First-principles data

gallium monoarsenide (GaAs), substitutional boron impurity at the gallium site complexed with a vacant arsenic site, lowest-energy configuration for each charge state; DD-r2SCAN; algebraically smallest eigenvalue of P$_{ij}$, the elastic dipole tensor, in the +1 charge state with E$_F$ at the valence-band edge (positive if the crystal expands): -20.5 eV; middle eigenvalue of the elastic dipole tensor, charge state +1, E$_F$ at the valence band maximum (positive for lattice expansion): -10.4 eV; largest eigenvalue of the defect force-dipole tensor at charge +1, with the Fermi level at the valence band edge (positive when the defect expands the lattice): -1.8 eV
4H-carborundum in P6$_3$mc, substitutional fluorine impurity at the carbon site complexed with a substitutional phosphorus impurity at the silicon site, lowest-energy configuration for each charge state; DD-r2SCAN (remark: not checked against measurements); lowest principal elastic dipole moment at charge 0 (positive sign: defect expands the lattice): -12.3 eV; middle principal value of the elastic dipole tensor P$_{ij}$ at q = 0 (positive = expands the crystal): 11.7 eV; largest eigenvalue of the defect force-dipole tensor at charge 0 (positive when the defect expands the lattice): 24.8 eV
indium gallium zinc oxide (InGaZnO$_4$) in P2/m, gallium on the indium site, no cation disorder, lowest-energy defect geometry at each charge; hybrid DFT (HSE06) (remark: not checked against measurements); lowest principal elastic dipole moment at charge 0 (positive sign: defect expands the lattice): -11.2 eV; middle principal value of the elastic dipole tensor P$_{ij}$ at q = 0 (positive = expands the crystal): -10.4 eV; largest eigenvalue of the defect force-dipole tensor at charge 0 (positive when the defect expands the lattice): -4.1 eV
monoclinic HfO2 in P21/c, Co on Hf's site, in its lowest form at each charge; DD-r2SCAN (remark: the supercell may bias an open shell's anisotropy; not checked against measurements); algebraically smallest eigenvalue of P$_{ij}$, the elastic dipole tensor, in the -1 charge state with E$_F$ at the valence-band edge (positive if the crystal expands): -8.1 eV; middle eigenvalue of the elastic dipole tensor, charge state -1, E$_F$ at the valence band maximum (positive for lattice expansion): -1.6 eV; largest eigenvalue of the defect force-dipole tensor at charge -1, with the Fermi level at the valence band edge (positive when the defect expands the lattice): -0.4 eV
wurtzite ZnO in P63mc, N on O's site next to a vacancy of Zn, in its lowest form at each charge; hybrid DFT (HSE06) (remark: not checked against measurements); algebraically smallest eigenvalue of P$_{ij}$, the elastic dipole tensor, in the +1 charge state with E$_F$ at the valence-band edge (positive if the crystal expands): 11.6 eV; middle eigenvalue of the elastic dipole tensor, charge state +1, E$_F$ at the valence band maximum (positive for lattice expansion): 12.6 eV; largest eigenvalue of the defect force-dipole tensor at charge +1, with the Fermi level at the valence band edge (positive when the defect expands the lattice): 14.6 eV
alpha-quartz silicon(IV) oxide, germanium interstitial, lowest-energy state along the hop path; hybrid DFT (HSE06) (remark: not checked against measurements); algebraically smallest eigenvalue of P$_{ij}$, the elastic dipole tensor, in the +2 charge state with E$_F$ at the valence-band edge (positive if the crystal expands): -1.7 eV; middle eigenvalue of the elastic dipole tensor, charge state +2, E$_F$ at the valence band maximum (positive for lattice expansion): 1.1 eV; largest eigenvalue of the defect force-dipole tensor at charge +2, with the Fermi level at the valence band edge (positive when the defect expands the lattice): 6.8 eV
elemental silicon (Si), arsenic on a lattice site complexed with arsenic on a lattice site, lowest-energy configuration for each charge state; HSEsol (remark: the pair may not be bound); algebraically smallest eigenvalue of P$_{ij}$, the elastic dipole tensor, in the +2 charge state with E$_F$ at the valence-band edge (positive if the crystal expands): 3.1 eV; middle eigenvalue of the elastic dipole tensor, charge state +2, E$_F$ at the valence band maximum (positive for lattice expansion): 3.1 eV; largest eigenvalue of the defect force-dipole tensor at charge +2, with the Fermi level at the valence band edge (positive when the defect expands the lattice): 3.4 eV
baddeleyite (zirconium(IV) oxide), arsenic interstitial, lowest-energy state along the hop path; hybrid DFT (HSE06) (remark: not checked against measurements); algebraically smallest eigenvalue of P$_{ij}$, the elastic dipole tensor, in the -1 charge state with E$_F$ at the valence-band edge (positive if the crystal expands): 5.3 eV; middle eigenvalue of the elastic dipole tensor, charge state -1, E$_F$ at the valence band maximum (positive for lattice expansion): 16.6 eV; largest eigenvalue of the defect force-dipole tensor at charge -1, with the Fermi level at the valence band edge (positive when the defect expands the lattice): 29.1 eV
ZrSiO4 in I41/amd, interstitial F, in the lowest form on its migration path; DFT (PBEsol) (remark: a rival form or path lies close; not checked against measurements); algebraically smallest eigenvalue of P$_{ij}$, the elastic dipole tensor, in the -1 charge state with E$_F$ at the valence-band edge (positive if the crystal expands): 1.1 eV; middle eigenvalue of the elastic dipole tensor, charge state -1, E$_F$ at the valence band maximum (positive for lattice expansion): 5.0 eV; largest eigenvalue of the defect force-dipole tensor at charge -1, with the Fermi level at the valence band edge (positive when the defect expands the lattice): 5.6 eV
alpha-Al2O3 in R-3c, C on Al's site next to N on O's site, in its lowest form at each charge; DFT (r2SCAN) (remark: not checked against measurements); algebraically smallest eigenvalue of P$_{ij}$, the elastic dipole tensor, in the -2 charge state with E$_F$ at the valence-band edge (positive if the crystal expands): 7.3 eV; middle eigenvalue of the elastic dipole tensor, charge state -2, E$_F$ at the valence band maximum (positive for lattice expansion): 18.2 eV; largest eigenvalue of the defect force-dipole tensor at charge -2, with the Fermi level at the valence band edge (positive when the defect expands the lattice): 26.9 eV
C54-titanium disilicide, substitutional beryllium impurity at the titanium site; DFT (r2SCAN) (remark: not checked against measurements); algebraically smallest eigenvalue of P$_{ij}$, the elastic dipole tensor (positive if the crystal expands): -6.5 eV; second-largest principal component of the elastic dipole tensor (positive if the defect expands the lattice): -1.3 eV; P$_1$ (elastic dipole principal values ordered P$_1$ ≥ P$_2$ ≥ P$_3$, positive for dilatation of the crystal): 1.0 eV
MnP-type NiSi in Pnma, Ga on Ni's site; DFT (PBEsol) (remark: not checked against measurements); algebraically smallest eigenvalue of P$_{ij}$, the elastic dipole tensor (positive if the crystal expands): 5.7 eV; second-largest principal component of the elastic dipole tensor (positive if the defect expands the lattice): 9.7 eV; P$_1$ (elastic dipole principal values ordered P$_1$ ≥ P$_2$ ≥ P$_3$, positive for dilatation of the crystal): 11.9 eV